{"compound": "the aqueous cleavage of the Si-N bond of Si(NH2)2-NH in the ring Si(NH2)2NH(SiH2NH) (a cluster model of silicon nitride) by HF with H3O⁺", "system": "3 further explicit waters, etchant at 1 mol/L, its parts already together, associative path", "method": "ωB97M-V/SMD//B3LYP-D4", "remark": "this method missed its lab check; ωB97M-V's Si-N barriers are far below those from measured etch rates", "continuum solvation contribution to the Gibbs energy of activation at 25 °C [kJ/mol]": 4.5, "ΔZPVE term in ΔG‡ (25 °C) [kJ/mol]": -4.5, "thermal enthalpy contribution to the Gibbs free energy of activation at 25 °C [kJ/mol]": -1.8, "−TΔ‡S (25 °C) [kJ/mol]": 3.0}
{"compound": "the aqueous oxidation of the Ge-Ge bond of GeH2(GeH3)-GeH3 (a cluster model of germanium) by H2O2", "system": "3 further explicit waters, etchant at 1 mol/L, one-step oxidation", "method": "ωB97M-V/SMD//B3LYP-D4", "remark": "this method missed its lab check; ωB97M-V's barriers for Ge and SiGe are far above those from measured etch rates", "continuum solvation contribution to the Gibbs energy of activation at 25 °C [kJ/mol]": 37.7, "ΔZPVE term in ΔG‡ (25 °C) [kJ/mol]": 0.7, "thermal enthalpy contribution to the Gibbs free energy of activation at 25 °C [kJ/mol]": 0.1}
{"compound": "wet-etch step in which aqueous H₂O₂ breaks the Hf-O bond of the HfO₂ cluster model Hf(OH)₃-OHf(OH)₃ while keeping its own O-O bond", "system": "explicit solvation by 3 further H2O, 1 mol dm⁻³ etchant, mechanism in which the metal first coordinates the new ligand", "method": "ωB97M-V/SMD//B3LYP-D4", "remark": "this method missed its lab check; the metal has fewer neighbors than in many solids, so may react far more easily than its film; the metal may hold too few waters; ωB97M-V's barriers on metals are below measured ones; forms with a further bridge, which can be much lower, were left out", "continuum solvation contribution to the Gibbs energy of activation at 25 °C [kJ/mol]": -28.1, "ΔZPVE term in ΔG‡ (25 °C) [kJ/mol]": 2.7}
{"compound": "acid hydrolysis of the Si–O bond in Si(OH)₃-OAl(OH)₂(H₂O) (aluminum silicate cluster model) with H₃O⁺ in aqueous solution", "system": "3 extra explicit H2O, [etchant] = 1 M, associative pathway", "method": "ωB97M-V/SMD//B3LYP-D4", "remark": "this method missed its lab check; the metal has fewer neighbors than in many solids, so may react far more easily than its film; the metal may hold too few waters; forms with a further bridge, which can be much lower, were left out", "continuum solvation contribution to the Gibbs energy of activation at 25 °C [kJ/mol]": -5.4, "ΔZPVE term in ΔG‡ (25 °C) [kJ/mol]": -10.6, "thermal enthalpy contribution to the Gibbs free energy of activation at 25 °C [kJ/mol]": -1.3, "−TΔ‡S (25 °C) [kJ/mol]": 0.8}